Formula	Case	Theory	Remark	Result
short-circuited SrVO3(001)/wurtzite GaN(0001)/SrVO3(001) capacitor with SrO-terminated electrodes	8 cation planes thick, cubic perovskite SrVO3 strained to fit the film, abrupt single-domain model, planes counted from the interface that the polarization points away from	r2SCAN+rVV10	not checked against measurements; an electrode reconstructed	density of states at the Fermi level in cation plane 7 0.043 per eV per cation; density of states at the Fermi level in cation plane 8 0.31 per eV per cation
capacitor at V = 0 (film: wurtzite Al0.67Sc0.33N (0001), both electrodes: TiN (111) with Ti termination)	8 cation planes thick, ordered alloy with zigzag chains of the rarer cation, rock-salt TiN strained to fit the film, abrupt single-domain model, polarized from bottom to top, with one N vacancy in the layer of cation plane 5 from the bottom, one per 55 Å², neutral cell, planes counted from the interface that the polarization points away from	r2SCAN+rVV10	not checked against measurements; the electrode is strained by up to 5.6%	density of states at the Fermi level in cation plane 7 0.0048 per eV per cation; density of states at the Fermi level in cation plane 8 0.016 per eV per cation
a shorted capacitor of wurtzite AlN (0001) between Ti-ended TiN(111) electrodes	8 cation planes thick, rock-salt TiN strained to fit the film, abrupt single-domain model, with 1/3 N removed for each outermost cation at its top interface, polarized toward the top interface, planes counted from the interface that the polarization points away from	r2SCAN+rVV10	not checked against measurements	density of states at the Fermi level in cation plane 7 0.025 per eV per cation; density of states at the Fermi level in cation plane 8 0.033 per eV per cation
short-circuited SrMoO3(001)/wurtzite GaN(0001)/SrMoO3(001) capacitor with MoO2-terminated electrodes	8 cation planes thick, cubic perovskite SrMoO3 strained to fit the film, abrupt single-domain model, planes counted from the interface that the polarization points away from	r2SCAN+rVV10	not checked against measurements	density of states at the Fermi level in cation plane 7 0.0066 per eV per cation; density of states at the Fermi level in cation plane 8 0.037 per eV per cation
Mo(110)/wz-Al0.67Sc0.33N(0001)/Mo(110) heterostructure under short-circuit conditions	8 cation planes thick, ordered alloy with zigzag chains of the rarer cation, bcc Mo strained to fit the film, abrupt single-domain model, with Pt in place of the metal of the electrode's first plane at its top interface, polarized toward the top interface, planes counted from the interface that the polarization points away from	r2SCAN+rVV10	not checked against measurements; an electrode reconstructed	density of states at the Fermi level in cation plane 7 0.0090 per eV per cation; density of states at the Fermi level in cation plane 8 0.041 per eV per cation
a shorted capacitor of polar (Pca21) ZrO2 (001) between Mo(110) electrodes	8 cation planes thick, bcc Mo strained to fit the film, abrupt single-domain model, polarization counted from cubic fluorite, with 1/2 O removed and 1/2 N added for each outermost cation at its top interface, polarized away from the top interface, planes counted from the interface that the polarization points away from	r2SCAN+rVV10	not checked against measurements	density of states at the Fermi level in cation plane 7 0.0070 per eV per cation; density of states at the Fermi level in cation plane 8 0.14 per eV per cation
TiN/o-Hf0.5Zr0.5O2/TiN stack in short circuit ((001)-oriented Pca2_1 film, Ti-terminated (111) electrodes)	8 cation planes thick, ordered alloy, rock-salt TiN strained to fit the film, abrupt single-domain model, polarization counted from cubic fluorite, polarized from bottom to top, with one added O atom between cation planes 4 and 5 from the bottom, one per 79 Å², neutral cell, planes counted from the interface that the polarization points away from	r2SCAN+rVV10	not checked against measurements; the added atom left the layer that it was put in; the film became distorted at an interface	density of states at the Fermi level in cation plane 7 0.057 per eV per cation; density of states at the Fermi level in cation plane 8 0.33 per eV per cation
a shorted capacitor of polar (Pca21) HfO2 (001) between Mo(110) electrodes	8 cation planes thick, bcc Mo strained to fit the film, abrupt single-domain model, polarization counted from cubic fluorite, with 1 O added for each outermost cation at its top interface, polarized toward the top interface, planes counted from the interface that the polarization points away from	r2SCAN+rVV10	not checked against measurements	density of states at the Fermi level in cation plane 7 0.0030 per eV per cation; density of states at the Fermi level in cation plane 8 0.047 per eV per cation
RuO2/o-Hf0.5Zr0.5O2/RuO2 stack in short circuit ((001)-oriented Pca2_1 film, O-terminated (100) electrodes)	8 cation planes thick, ordered alloy, rutile RuO2 strained to fit the film, abrupt single-domain model, polarization counted from cubic fluorite, with 1 O added for each outermost cation at its top interface, polarized toward the top interface, planes counted from the interface that the polarization points away from	r2SCAN+rVV10	not checked against measurements	density of states at the Fermi level in cation plane 7 0.0038 per eV per cation; density of states at the Fermi level in cation plane 8 0.035 per eV per cation
a shorted capacitor of wurtzite AlN (0001) between RhAl(110) electrodes	8 cation planes thick, CsCl-type RhAl strained to fit the film, abrupt single-domain model, polarized from bottom to top, with one N moved from the film's outermost layer into the electrode at the bottom interface, one per 83 Å², neutral cell, planes counted from the interface that the polarization points away from	r2SCAN+rVV10	not checked against measurements; the electrode is strained by up to 6.4%; an electrode reconstructed	density of states at the Fermi level in cation plane 7 0.0051 per eV per cation; density of states at the Fermi level in cation plane 8 0.016 per eV per cation
Al(111)/wz-AlN(0001)/Al(111) heterostructure under short-circuit conditions	8 cation planes thick, fcc Al strained to fit the film, abrupt single-domain model, polarized from bottom to top, with one N vacancy in the layer of cation plane 7 from the bottom, one per 58 Å², neutral cell, planes counted from the interface that the polarization points away from	r2SCAN+rVV10	not checked against measurements; an electrode reconstructed	density of states at the Fermi level in cation plane 7 0.0055 per eV per cation; density of states at the Fermi level in cation plane 8 0.037 per eV per cation
short-circuited Co/wz-ZnO/Co heterostructure with all layers (0001)-oriented	8 cation planes thick, hcp Co strained to fit the film, abrupt single-domain model, planes counted from the interface that the polarization points away from	r2SCAN+rVV10	not checked against measurements; an electrode reconstructed	density of states at the Fermi level in cation plane 7 0.0071 per eV per cation; density of states at the Fermi level in cation plane 8 0.047 per eV per cation
shorted capacitor of tetragonal (P4mm) BaTiO3 (001) on SrO-ended SrRuO3(001) and under Au(001)	17 cation planes thick, ending in TiO2, cubic perovskite SrRuO3 and fcc Au strained to fit the film, abrupt single-domain model, polarized away from the top interface, reached by spontaneous reversal from the opposite polarity, planes counted from the interface that the polarization points away from	r2SCAN+rVV10	not checked against measurements	density of states at the Fermi level in cation plane 7 5.7e-05 per eV per cation; density of states at the Fermi level in cation plane 8 6.4e-07 per eV per cation; density of states at the Fermi level in cation plane 9 3.9e-05 per eV per cation; density of states at the Fermi level in cation plane 10 7.2e-07 per eV per cation; density of states at the Fermi level in cation plane 11 7.8e-05 per eV per cation; density of states at the Fermi level in cation plane 12 3.2e-06 per eV per cation
capacitor at V = 0 (film: wurtzite GaN (0001), both electrodes: VN (111) with N termination)	monodomain film of 8 cation layers, rocksalt VN electrodes strained to the film lattice, sharp interfaces, layer index increasing along P	r2SCAN+rVV10	not checked against measurements; an electrode reconstructed	density of states at the Fermi level in cation plane 7 0.0040 per eV per cation; density of states at the Fermi level in cation plane 8 0.023 per eV per cation
SrMoO3(001)/BaTiO3(001)/SrRuO3(001) stack, listed top to bottom, with both electrodes SrO-terminated and tetragonal P4mm BaTiO3, short-circuited	17 cation planes thick, ending in TiO2, cubic perovskite SrRuO3 and cubic perovskite SrMoO3 strained to fit the film, abrupt single-domain model, polarized away from the top interface, planes counted from the interface that the polarization points away from	r2SCAN+rVV10	not checked against measurements	density of states at the Fermi level in cation plane 7 1.8e-05 per eV per cation; density of states at the Fermi level in cation plane 8 2.1e-07 per eV per cation; density of states at the Fermi level in cation plane 9 4.6e-06 per eV per cation; density of states at the Fermi level in cation plane 10 1.7e-07 per eV per cation; density of states at the Fermi level in cation plane 11 2.8e-05 per eV per cation; density of states at the Fermi level in cation plane 12 1.8e-06 per eV per cation
a shorted capacitor of wurtzite Al0.67Sc0.33N (0001) between Ru(0001) electrodes	8 cation planes thick, ordered alloy with zigzag chains of the rarer cation, hcp Ru strained to fit the film, abrupt single-domain model, polarized from bottom to top, with one N moved from the film's outermost layer into the electrode at the top interface, one per 83 Å², neutral cell, planes counted from the interface that the polarization points away from	r2SCAN+rVV10	not checked against measurements	density of states at the Fermi level in cation plane 7 0.0079 per eV per cation; density of states at the Fermi level in cation plane 8 0.056 per eV per cation
a shorted capacitor of wurtzite Al0.86Sc0.14N (0001) between Ni(111) electrodes	8 cation planes thick, ordered alloy with zigzag chains of the rarer cation, fcc Ni strained to fit the film, abrupt single-domain model, planes counted from the interface that the polarization points away from	r2SCAN+rVV10	not checked against measurements	density of states at the Fermi level in cation plane 7 0.0057 per eV per cation; density of states at the Fermi level in cation plane 8 0.018 per eV per cation
capacitor at V = 0 (film: wurtzite ZnO (0001), both electrodes: VN (111) with V termination)	8 cation planes thick, rock-salt VN strained to fit the film, single domain, planes counted from the interface that the polarization points away from	r2SCAN+rVV10	not checked against measurements; an electrode reconstructed; an interface reacted	density of states at the Fermi level in cation plane 7 0.063 per eV per cation; density of states at the Fermi level in cation plane 8 0.10 per eV per cation
a shorted capacitor of wurtzite AlN (0001) between RuAl(110) electrodes	8 cation planes thick, CsCl-type RuAl strained to fit the film, abrupt single-domain model, polarized from bottom to top, with one N vacancy in the outermost layer at the bottom interface, one per 83 Å², neutral cell, planes counted from the interface that the polarization points away from	r2SCAN+rVV10	not checked against measurements; the electrode is strained by up to 6.2%; an electrode reconstructed	density of states at the Fermi level in cation plane 7 0.0061 per eV per cation; density of states at the Fermi level in cation plane 8 0.016 per eV per cation